Crystal, Symmetry, Method, Smallest separation between any antimony atom and another atom [angstrom]
monoclinic Sb₂O₅, C2/c, r2SCAN, 1.902
monoclinic AsSb, C2/m, r²SCAN+D3(BJ), 2.710